According to r2SCAN on HSE06 geometries, a defect pair of a Zn vacancy and Al substituting for Zn in InGaZnO4 (IGZO) in P2/m (Ga and Zn ordered in rows, charge 0, spin 1/2, about C1 symmetry, nucleus: In with 6 O at 2.10 to 2.28 Å, 4.62 Å from the atom with the most spin) (remark: this charge is never the stable one; the isotropic part lacks core polarization) has an A_iso(¹¹⁵In) of -33.3 MHz and an axial component of the ¹¹⁵In hyperfine tensor, (A∥ − a_iso)/2 of 0.77 MHz.